Computed values

RPBE//r2SCAN+rVV10 gives the reaction H2Se(g) → SeH* + H* (dissociative adsorption) at two bonded surface atoms (bare Ge and bare Ge) on Ge(110) surface with all other surface sites capped by H (surface supercell of 1.36 nm²) (remark: r2SCAN+rVV10 missed its lab check on barriers) an activation barrier relative to the adsorbed state of 0.27 eV, an apparent barrier referenced to separated reactants of 0.16 eV and a reverse activation energy of 1.34 eV. ωB97M-V//ωB97X-D3(BJ) gives the gas-phase dissociation GeMeF2⁻ → GeMeF⁻ + F (remark: not checked against measurements) an energy of dissociation at 0 K of 5.74 eV. r2SCAN+rVV10 gives N₂ adsorbed at the a-Si₃N₄ surface with 4.3 nm⁻² NH₂ and 4.3 nm⁻² NH (molecular adsorption, coverage 0.86 nm⁻²) (remark: not checked against measurements; one small patch, and a learned potential made the glass; the surface is metastable, as it has a lower form) an E_ads (negative for stable adsorption) of -0.17 eV. r2SCAN on r2SCAN+rVV10 geometries gives an I atom (bonded to 3 Co of the surface) of reacted EtI (split into C2H5 (on Co) and I (on Co)) on bare Co(0001) (coverage 1.19 per nm²) (remark: other products may be lower) an I Bader charge (ground state) of -0.35 e, a Bader charge of I with the core hole (hole charge included) of 0.01 e and a change in adsorbate Bader electron population from the ground state to the core-hole state (overestimates electron transfer) of 0.69.